1. TaNb2AsO10 (space group #6), uniaxial ε_[010] = -3%, ε⊥ = 0: GGA-PBEsol computed lowest direct band-gap energy E_dir 0.853 eV
2. AgNa7O4 (space group #166): GGA-PBEsol (remark: doubtful) one-third of the trace of the high-frequency dielectric tensor 4.014, isotropically averaged refractive index n(λ → ∞) 2.004
3. OsRu3P8 (space group C2/m): HSEsol computed bandgap 1.16 eV
4. FeCoPdNi (space group Pmmm): PET-OMat-S (machine-learned potential) mean atomic volume 12.3 Å³/atom